r²SCAN+rVV10 gives the reaction Mo(CO)6 → MoC6O6(NH2)* (in which the surface's Si-N bond parts, with what it took from the surface in brackets) at a full inhibitor layer of acetic acid (bound by AcOH + NH2* → C2H3O2* + NH3; 4.3 per nm²), less one molecule per cell, on a-Si3N4 slab terminated by NH2 (4.3 nm⁻²) and NH (4.3 nm⁻²) (slab cell with a surface area of 1.16 nm²) (remark: one patch of a glass that a learned potential made; the slab has a lower form) a d(O–Si) of the reacting pair at the TS of 2.13 angstrom, a d(C–N) of the reacting pair at the TS of 1.47 angstrom and a d(Si–N) of the reacting pair at the TS of 1.97 angstrom.
ωB97X-D3(BJ) predicts that the gas-phase conversion of SiH3N(CH3)2 to SiH3OCHO via protonolysis by HCOOH with release of HN(CH3)2 has a ΔS_r(T = 298 K, P = 1 bar) of -3.5 J/(mol K) and a ZPE contribution to the enthalpy of reaction of 2.4 kJ mol⁻¹.
transition-state theory on CCSD(T)//PBE0-D3(BJ) with Lindemann falloff gives the gas-phase reaction CH2CHCHCH2 → CH2CCCH2 + H2 (remark: the same calculation in ωB97M-V missed its lab check on main-group rates) a log10 of the rate constant in s⁻¹ at 300 °C in 100 Pa of N2 of -30.3.
PBE0-D3(BJ)//ωB97X-D3(BJ) gives the gas-phase dissociative ionization e⁻ + WO(OMe)2 → WO(OMe) + OCH3⁺ (rearranged) + 2 e⁻ (remark: not checked against measurements) a thermodynamic threshold (T = 0 K) of 11.98 eV.
BEEF-vdW on rev-vdW-DF2 geometries predicts that an ordered monolayer of the thiol C12H10S (R-SH → RS* + ½ H2, R = biphenyl-4-yl) on bare (111)-oriented platinum surface (areal density 5 nm⁻², 2-molecule supercell) (remark: not checked against measurements) has a ΔE_rxn per molecule (vs uncoated surface + gas, negative if favourable) of -0.84 eV and a WF of the uncoated surface of 5.92 eV.
HSE06 (partly with r²SCAN force constants) + T-matrix and Boltzmann transport predicts that Zr on Ga's site in ZnInGaO4 [R3m] (ordered model, charge +1, no free-carrier scattering, 1e20 defects/cm³, averaged over directions) (remark: the same calculation in r2SCAN missed its lab check on dopants that give free carriers; the defect's scattering is probably a little low; the real, disordered material conducts heat much less well) has a lattice thermal conductivity (T = 300 K, boundary mean free path Λ_b = 20 nm) of 5.58 W m⁻¹ K⁻¹, a lattice thermal conductivity (T = 300 K, boundary mean free path Λ_b = 100 nm) of 10.0 W m⁻¹ K⁻¹ and a lattice thermal conductivity (T = 300 K, boundary mean free path Λ_b = 1000 nm) of 17.1 W m⁻¹ K⁻¹.
TASK on r²SCAN geometries gives heavily Ga-doped Si3Ge (P-4m2) with 2.08% substitution on the Ge sublattice (2.5×10²⁰ cm⁻³) (chemically ordered alloy, periodic neutral impurities, r2SCAN lattice of the undoped host, spin-orbit coupling neglected) (remark: not checked against measurements) an E_VBM − E_F of the pure host at equal hole concentration with a homogeneous compensating background charge of 0.164 eV.
HSE06 ΔSCF on r²SCAN+rVV10 geometries predicts that a C atom (bonded to 3 H and N; one of 2 alike) of intact adsorbed HNMe2 on (-111)-oriented monoclinic HfO2 after surface hydroxylation (2.3 × 10¹⁴ terminal and 2.3 × 10¹⁴ bridging OH groups/cm²) (surface coverage 0.76 nm⁻²) (remark: its lab check passed, but had no case like this) has a binding energy E_b of the carbon 1s level with respect to the vacuum level of the surface without adsorbates (calibrated to one measured line) of 290.66 eV.
r²SCAN+rVV10 predicts that an unsupported 5-cation-layer ZrO2 (-111) slab cleaved from the monoclinic P21/c phase (44 Å² surface cell, 1 H2O added to each of the top and bottom faces) (remark: the same calculation in HSE06 missed its lab check; sensitive to the arrangement of H; the k-mesh can miss a band edge) has an IP (bulk VBM, average of both sides) of 6.49 eV.
r²SCAN ΔSCF on r²SCAN+rVV10 geometries gives a C atom (in C3H9Si; bonded to 3 H and Si; one of 3 alike) of the adsorbed product of the step O-H* + SiMe3(NMe2) → O-SiMe3* + HNMe2 on OH/H-terminated Ge(100)-(2×1) (one of each per dimer, all OH on the same side of the dimer row) (surface coverage 0.78 nm⁻²) (remark: not checked against measurements; the product may have lower forms) a C 1s binding energy shift vs. C bound to 3 H and Si in gas-phase DMATMS of -1.18 eV, an initial-state contribution to the C 1s core-level shift relative to C bonded to 3 H and Si in gas-phase SiMe3(NMe2) of 0.14 eV and an electronic relaxation component of the C 1s core-electron binding energy (CEBE) shift from C coordinated by 3 H and one Si in gas-phase N,N-dimethyltrimethylsilylamine of -1.32 eV.
r²SCAN+rVV10 predicts that a 2-atom Rh cluster on Ru(0001), with a full layer of H in fcc hollows (lowest-energy configuration found, surface reaction allowed) (remark: it reacts with the surface, and a lower structure may well be missing) has a minimum intra-cluster Rh-Rh bond length of 2.64 angstrom, a shortest adsorbate–H(surface) distance of 1.74 angstrom, a net Bader charge of the cluster of 0.20 e, a cluster net spin magnetic moment from Hirshfeld analysis of 0.0 μB and a metal–support adhesion energy of the whole cluster, with the free cluster held in its adsorbed shape (positive if bound) of 7.05 eV.
r2SCAN predicts that B on Si's site next to C on Si's site in alpha-quartz SiO2 [P3221] (charge 0, C1 symmetry, local vibrational mode: the 5th highest of 6, in a phonon gap) (remark: its lab check passed, but had no case like this) has a Δω_harm (¹¹B→¹⁰B at defect B) of 7.1 cm^-1.
RPBE predicts that Ta(110) with Pb in a quarter of its top layer (remark: the added element's arrangement is assumed) has an E_vac − E_F of 4.02 eV.
ωB97X-D3(BJ) predicts that gaseous Ni(CO)3(py)⁻ (doublet, anion of: tricarbonyl(pyridine)nickel) has a Hirshfeld charge on Ni of -0.06 e, a min. signed Hirshfeld charge on one CO ligand of -0.11 e, a maximum Hirshfeld partial charge among the CO ligands of -0.10 e, a Hirshfeld charge on the pyridine ligand of -0.63 e, a net Hirshfeld spin population at the Ni site of 0.03 and a lowest CO ligand spin population (Hirshfeld) of -0.01.
LAK on r²SCAN geometries gives an O atom (bonded to 4 Zn; 3.03 Å from the defect) at interstitial H (charge -1; as H on metal; nearest metals Zn at 1.6 Å, Zn at 1.9 Å, Zn at 2.4 Å, Zn at 2.4 Å and Zn at 2.9 Å) in indium zinc oxide (amorphous, 1 In per 5 Zn) (remark: such values missed their lab check; a learned potential made the glass; usually not the lowest form at this charge) a ¹⁷O C_Q of -2.89 MHz.
PBE0-D3(BJ)//ωB97X-D3(BJ) gives the Rh(CH2CHCH2)3···HCOOH precursor complex on the gas-phase protolysis pathway to Rh(CH2CHCH2)2(HCOO) + CH3CHCH2 (S = 0) (remark: not checked against measurements) a H(298 K) − ΣH(free reactants, 298 K) of -30.6 kJ mol⁻¹.